Calculated properties

At the r2SCAN ΔSCF on r2SCAN+rVV10 geometries level, a C atom (in a molecule with no bond to the surface; bonded to 3 H and C; one of 4 alike) of intact adsorbed Si(OEt)4 on α-cristobalite SiO2(101) with 4.9 single silanols per nm² (coverage 0.61 per nm²) (remark: not checked against measurements) shows a core-level C 1s binding-energy shift (relative to C bonded to 3 H and C in gaseous Si(OEt)4) of 0.22 eV, an initial-state part of the C 1s shift (relative to C bonded to 3 H and C in gaseous Si(OEt)4) of 0.82 eV and a final-state (screening) part of the C 1s shift (relative to C bonded to 3 H and C in gaseous Si(OEt)4) of -0.60 eV. At the RPBE//r2SCAN+rVV10 level, the etch step (*Ge)2(*GeCl)GeCl + HCl(g) → (*Ge)2GeCl2 + *GeHCl (HCl breaking the Ge-Ge dimer bond) on (2×1)-reconstructed Ge(100) carrying one Cl on every dimer atom (1.28 nm² cell) (remark: r2SCAN+rVV10 missed its lab check on barriers) shows an activation barrier (from the adsorbed state) of 1.98 eV, a transition-state energy (relative to the separated reactants) of 2.03 eV, a reverse barrier of 1.01 eV and an overall barrier (largest rise from any state to a later one) of 2.03 eV. At the r2SCAN+rVV10//rev-vdW-DF2 level, Mo(CCHCHCHCH)(CH2CHCH2)(CO)2 (with cyclic CCHCHCHCH) adsorbed on the Mo(111) slab (remark: the same calculation in rev-vdW-DF2 missed its lab check; some starts fell apart, so it may be short-lived) shows a formation energy (against Mo(s), CH4(g), H2O(g) and H2(g)) of 9.14 eV. At the scalar-relativistic Hartree-Fock level, a single gas-phase pair of neutral Ni and W atoms (lowest electronic state found, relative to the separate atoms) (remark: not checked against measurements) shows an interaction energy (0.8 Å apart) of 401.2 eV and an interaction energy (0.9 Å apart) of 233.4 eV. According to HSE06, a Ga substitutional adjacent to Fe in an interstitial position in c-silicon (charge 0, spin 3/2, about C3v symmetry, nucleus: Si with 1 Ga at 2.33 Å and 3 Si at 2.34 Å, 4.82 Å from the atom with the most spin) has a net spin on the atom (in its Voronoi cell) of 0.005 electrons, a net s spin on the atom (in its PAW sphere) of 0.001 electrons and a net p spin on the atom (in its PAW sphere) of 0.002 electrons. At the CCSD(T)//ωB97X-D3(BJ) level, the gas-phase dissociative ionization e⁻ + BO(OH) → B(OH) + O⁺ + 2 e⁻ (remark: not checked against measurements) shows a thermochemical threshold energy at 0 K of 21.08 eV. According to PW6B95-D3(BJ)//ωB97X-D3(BJ), the homogeneous gas reaction in which Ti(CH3)Cl3 and SiH2Cl2 swap ligands to yield TiCl4 and SiH2ClCH3 (remark: not checked against measurements) has an activation enthalpy at 298 K (from separated reactants, singlet path) of 91.2 kJ/mol. At the HSE06-D3(BJ)//r2SCAN+rVV10 level, the reaction Hf* + F* + CH3OH(g) → Hf(OCH3)* + HF(g) at a top Hf atom (originally bonded to 5 F and 1 O) on non-crystalline HfO2 with 6.7 F atoms per square nanometre (1.19 nm² cell) (remark: not checked against measurements; one patch of a glass that a learned potential made; the surface is metastable, as it has a lower form) shows a reaction energy of the ligand's uptake of -0.03 eV. According to r2SCAN+rVV10//rev-vdW-DF2, the reaction Ni(CH2CHCH2)(Cp)* → Ni(CH2CCH2)(Cp)* + H* on Si-terminated NiSi2(111) (remark: this method puts whole depositions too far uphill) has a reaction energy (each species adsorbed separately) of -0.51 eV. According to r2SCAN, an In atom (bonded to 5 O; to 6 O without the defect; 2.59 Å from the defect) at an O vacancy (charge 0; the missing O was bonded to 3 In and 1 Ga; nearest metals Ga at 1.7 Å, In at 2.2 Å, In at 2.5 Å, In at 2.6 Å and Zn at 3.1 Å) in amorphous indium gallium zinc oxide with an atomic ratio of In:Ga:Zn = 1:3:2 (remark: not checked against measurements; a learned potential made the glass; with the core hole its sign may differ) has an initial-state In 1s binding-energy shift (relative to its element's mean in the defect-free film) of -0.05 eV and an initial-state In 1s binding-energy shift (relative to the same atom without the defect) of 0.13 eV. At the PBE0-D3(BJ)//ωB97X-D3(BJ) level, gaseous dmp (name: 3-dimethylaminopropyl radical) (remark: this method's mean absolute error is over its lab check's limit) shows an adiabatic electron affinity of -0.12 eV. According to ωB97M-V//ωB97X-D3(BJ), gaseous CH2FCHF2 (name: 1,1,2-trifluoroethane) (remark: not checked against measurements; spin-contaminated; the ion is at best metastable) has an anion vertical detachment energy (the anion is in loosely held pieces) of 3.91 eV. According to harmonic transition-state theory on r2SCAN+rVV10//rev-vdW-DF2, cyclo[C(CH2CH3)CCHCHCH](ads) + O(ads) → cyclo[C(CHCH3)CCHCHCH](ads) + OH(ads) on Ru(10-15) (remark: the same calculation in rev-vdW-DF2 missed its lab check on barriers) has a log10 of the forward rate constant in s⁻¹ (200 °C, per site at unit coverages) of 0.6, a log10 of the forward rate constant in s⁻¹ (300 °C, per site at unit coverages) of 2.8, a log10 of the forward rate constant in s⁻¹ (400 °C, per site at unit coverages) of 4.3 and a log10 of the backward rate constant in s⁻¹ (300 °C, per site at unit coverages) of 3.2. According to r2SCAN+rVV10, a shorted capacitor of tetragonal (P4mm) PbTiO3 (001) between Ir(001) electrodes (17 cation planes thick, ending in PbO, fcc Ir strained to fit the film, abrupt single-domain model, at the interface that the polarization points away from) (remark: not checked against measurements) has a distance from the film's outermost cations to the electrode's first plane of 2.63 Å, a buckling of the electrode's first plane of 0.20 Å, a Bader charge of the nearer half of the electrode of 1.42 e/nm², a mean Bader charge of the film's outermost O of -1.07 e and a greatest height of the film's O beyond its outermost cations of 0.57 Å. At the LAK + Boltzmann transport with a constant mean free path level, LuNiGa2 (Cmcm) (r2SCAN structure, axes a < c < b) (remark: the same calculation in r2SCAN missed its lab check) shows an apparent carrier density from the size of the mean Hall coefficient at 295 K of 1.69 ×10²² cm⁻³ and a Hall mobility at 295 K per nm of mean free path of 2.25 cm²/(V s). At the CCSD(T)//ωB97X-D3(BJ) level, dissociative electron attachment to gas-phase CrO2Br2 yielding CrOBr2⁻ + O (remark: not checked against measurements; a large triples correction) shows a thermochemical threshold energy at 0 K of 1.65 eV. According to r2SCAN with half a core hole, an O atom (neighbours Ga at 1.84 Å (which has 4 O), Zn at 1.96 Å (4 O), In at 2.15 Å (5 O)) in low-density a-InGaZnO4 (ρ = 5.53 g/cm³) (defect-free, quenched sample 4, 1 eV broadening, energy scale calibrated to ZnO's measured peak) (remark: not checked against measurements; a learned potential made the glass) has a peak cross-section of the O K-edge absorption (1st of 4 peaks) of 1.03 Mb, a peak cross-section of the O K-edge absorption (2nd of 4 peaks) of 0.97 Mb, a peak cross-section of the O K-edge absorption (3rd of 4 peaks) of 0.70 Mb and a peak cross-section of the O K-edge absorption (4th of 4 peaks) of 0.55 Mb. At the r2SCAN+rVV10 level, vacancy-compensated Dy-doped Pca2₁ ZrO2, Dy on 18.8% of cation sites and vacancies on 4.69% of O sites (stress-free, one quasi-random Zr26Dy6O61 cell, single domain, axis 1 the long one and 3 along the polarization as counted from fluorite) (remark: the polar phase is strongly distorted; a more distorted form of the stress-free polar phase is lower) shows a clamped-ion piezoelectric constant e33 of 0.42 C/m², an internal-strain part of the piezoelectric constant e33 of -0.63 C/m² and a clamped-ion elastic constant C33 of 419 GPa. At the transition-state theory on r2SCAN+rVV10 level, the reaction RuCp2 → C10H9Ru* + H* (by C-H scission, with the H going to the surface's N; RuCp2 = bis(cyclopentadienyl)ruthenium) at a full inhibitor layer of trimethoxy(propyl)silane (bound by Si(nPr)(OMe)3 → SiC5H13O2* + CH3O*; 1.7 per nm²) on TiN (100), bare (1.78 nm² cell, gas at 10 Pa) (remark: not checked against measurements; the product can fall back, so it assumes a further step that takes 1 s; with estimated vibrations) shows a log10 of the net rate per site in s⁻¹, ignoring competing reactions (150 °C) of -26.7, a log10 of the net rate per site in s⁻¹, ignoring competing reactions (250 °C) of -23.9 and a log10 of the net rate per site in s⁻¹, ignoring competing reactions (350 °C) of -22.0. According to rev-vdW-DF2, *SiI3CH3 → *CH3 + *SiI3 on the Si-terminated (110) facet of Mo3Si (remark: not checked against measurements) has a reaction energy (each species adsorbed separately) of -0.06 eV. At the r2SCAN+rVV10 level, polar orthorhombic (Pca21) ZrO2 with Gd on 12.5% of the cation sites and compensating vacancies on 3.12% of the O sites ((111) film at +2% biaxial strain, one quasi-random Zr28Gd4O62 cell, single domain, axis 1 the long one and 3 along the polarization as counted from fluorite) (remark: the polar phase is strongly distorted; a more distorted form of the stress-free polar phase is lower) shows a clamped-ion elastic constant C33 of 399 GPa. According to r2SCAN, a Zn atom (bonded to 4 O; 3.98 Å from the defect) at interstitial H (charge +1; as a hydroxyl; nearest metals Zn at 2.5 Å, Zn at 2.5 Å, Zn at 2.5 Å, Ga at 3.2 Å and Ga at 3.2 Å) in amorphous indium gallium zinc oxide with an atomic ratio of In:Ga:Zn = 1:2:1 (remark: not checked against measurements; a learned potential made the glass; without the cell's charged background, about 0.2 eV higher per unit of positive charge; with the core hole its sign may differ) has an initial-state Zn 1s binding-energy shift (relative to its element's mean in the defect-free film) of -0.26 eV and an initial-state Zn 1s binding-energy shift (relative to the same atom without the defect) of 0.03 eV. According to LAK, Ni5Al3 (Cmmm) (with the a axis shorter than b) (remark: not checked against measurements) has a ballistic conductance per area (across the (111) plane) of 0.608 ×10¹⁵ S/m² and a ballistic conductance per area (mean over all planes) of 0.588 ×10¹⁵ S/m². At the r2SCAN level, interstitial Sb (Sb_i) diffusion in zinc-blende SiGe (an ordered alloy, path: the lowest for long-range travel within one plane, charge -1) (remark: a rival form or path lies close; not checked against measurements) shows a migration barrier at a hydrostatic volume change of -1.5% of 0.951 eV, a migration barrier at a hydrostatic volume change of +1.5% of 0.916 eV, a migration barrier at -2% biaxial strain in the (001) plane in the most favourable orientation of 1.234 eV, a migration barrier at +2% biaxial strain in the (001) plane in the most favourable orientation of 0.970 eV, a migration barrier at -1% strain under uniaxial stress along [110] in the most favourable orientation of 0.989 eV and a migration barrier at +1% strain under uniaxial stress along [110] in the most favourable orientation of 0.929 eV. According to harmonic transition-state theory on RPBE//rev-vdW-DF2, dissociation of adsorbed CH2NH2 into adsorbed CHNH2 and an adsorbed H atom on Al-terminated γ-TiAl(110) has a log10 of the forward rate constant in s⁻¹ (200 °C) of 1.5, a log10 of the forward rate constant in s⁻¹ (300 °C) of 3.5, a log10 of the forward rate constant in s⁻¹ (400 °C) of 4.9 and a log10 of the backward rate constant in s⁻¹ (300 °C, per site at unit coverages) of 4.7. According to harmonic transition-state theory on rev-vdW-DF2, the reaction W((CH3)3CN)2(N(CH3)2)* → W((CH3)3CN)2* + N(CH3)2* on W(110) (remark: this method missed its lab check on barriers) has a log10 of the forward rate constant in s⁻¹ (200 °C) of 2.8, a log10 of the forward rate constant in s⁻¹ (300 °C) of 4.5, a log10 of the forward rate constant in s⁻¹ (400 °C) of 5.7 and a log10 of the backward rate constant in s⁻¹ (300 °C, per site at unit coverages) of -0.3. According to ωB97M-V//r2SCAN+rVV10, the reaction [C4H10O3P]* + Mo(CO)6 → [C4H10O3P]Mo(CO)5* + CO at a full inhibitor layer of butylphosphonic acid (bound by BuPO3H2 + OH* → PC4H10O3* + H2O; 5.4 per nm²), less one molecule per cell, on amorphous Al2O3 surface bearing 7.2 OH groups per nm² (1.11 nm² cell) (remark: not checked against measurements; one patch of a glass that a learned potential made; the reference layer relaxed to a lower form; the slab has a lower form) has a reaction energy (from the separated reactants to the adsorbed products) of 1.02 eV and a reaction energy (from the separated reactants to the separated products) of 1.01 eV. According to LAK on r2SCAN geometries, an H atom (neighbours Zn at 1.72 Å (which has 4 O), Zn at 1.87 Å (4 O); nearest O at 2.23 and 2.31 Å) with the most spin in its sphere at interstitial H (charge 0; as H on metal; nearest metals Zn at 1.7 Å, Zn at 1.9 Å, Zn at 2.5 Å, Zn at 3.1 Å and Zn at 3.1 Å) in amorphous In-Zn oxide (In:Zn = 1:1) (remark: a learned potential made the glass; the structure isn't a minimum in HSE06; this form is never the stable one in HSE06) has a net s spin on the atom (in its PAW sphere) of 0.206 electrons. At the DD-PBE0 on HSE06 geometries level, Sb substituting for Si in sinoite (disilicon dinitride oxide) (charge 0, spin 1/2, about C1 symmetry) shows a net spin on all the N atoms of 0.35 electrons, a net spin on all the O atoms of 0.25 electrons, a net spin on all the Sb atoms of 0.38 electrons and a net spin on all the Si atoms of 0.02 electrons. According to r2SCAN, Nb (Im-3m) (in shear on (123) along [11-1], other stresses relaxed) has a volume change (at 1.4% shear strain) of 0.0 %. According to rev-vdW-DF2 on r2SCAN+rVV10 geometries, the reaction Si-F + HBr → Si-Br + HF of one molecule with one Si-F bond in fluorinated silica glass (SiOF) at 7 at.% F (simulated as Si36F8O68) (at one 1.57 Å bond picked as typical, with the attacked Si bonded to 1 F and 3 O, and the leaving F to 1 Si) (remark: not checked against measurements; the glass is a bond-switching model) has an energy of the molecule beside the bond before it reacts (relative to the free gas and the empty glass) of -0.36 eV. At the LC-ωPBE-D3(BJ)/SMD//B3LYP-D4 level, Si–H bond cleavage in Si(OH)3-H by OH⁻ in aqueous solution (3 further explicit waters, etchant at 1 mol/L, associative path) (remark: this method missed its lab check) shows a Gibbs energy barrier at 25 °C (largest rise from the reactants or any minimum reached first) of 52.0 kJ/mol and a log10 of the Eyring rate per bond in s⁻¹ (25 °C, 1 mol/L of etchant) of 3.7.